Calculated properties

Compound & Symmetry & Case & Method & Remark & Result \\
\hline
Cd6BeSeTe6 & #160 & - & PBEsol & - & lowest optical phonon frequency at Γ (imaginary shown as negative) 14.74 cm^-1 \\
L12 Co3Ti & - & (110)-plane biaxial strain: -2.4% & r²SCAN & doubtful & lowest optical phonon frequency at Γ (imaginary shown as negative) 184.7 cm^-1 \\
V2LuLaO8 & #119 & - & r2SCAN+D3(BJ)-ATM & - & lowest optical phonon frequency at Γ (imaginary shown as negative) 70.18 cm^-1; ⟨ε∞⟩ 4.050; static refractive index n(0) averaged over directions 2.012; birefringence Δn (ne − no) 0.188 \\
Ge6Se5Te & #12 & - & PET-OMAD-S (machine-learned potential) & - & lowest optical phonon frequency at Γ (imaginary shown as negative) -85.30 cm^-1 \\
Zr2N2Se & #194 & - & SevenNet-0 (machine-learned potential) & - & lowest optical phonon frequency at Γ (imaginary shown as negative) 54.58 cm^-1 \\
BiCoTe & #31 & - & SevenNet-0 (machine-learned potential) & doubtful: it relaxed to a cell whose proportions differ from the given one's by over 8% & lowest optical phonon frequency at Γ (imaginary shown as negative) 50.73 cm^-1 \\
Y3SbSe2 & Immm & - & r²SCAN & - & lowest optical phonon frequency at Γ (imaginary shown as negative) 70.46 cm^-1 \\
Zn3PbSe2STe & #8 & - & r²SCAN & - & lowest optical phonon frequency at Γ (imaginary shown as negative) 54.62 cm^-1 \\
Sn5SSe3Te & R3m & -0.75% uniaxial strain along [0001] & PBEsol & - & lowest optical phonon frequency at Γ (imaginary shown as negative) 20.37 cm^-1 \\
CsAgO2 & C2/c & on the lattice of RbAgO2 & r2SCAN+D3(BJ) & - & lowest optical phonon frequency at Γ (imaginary shown as negative) 49.07 cm^-1; ⟨ε∞⟩ 4.090; static refractive index n(0) averaged over directions 2.022 \\
CmPt2 & #227 & - & r²SCAN & - & lowest optical phonon frequency at Γ (imaginary shown as negative) 42.06 cm^-1 \\
PbFe5 & #164 & - & HSE06 & - & lowest optical phonon frequency at Γ (imaginary shown as negative) 101.8 cm^-1 \\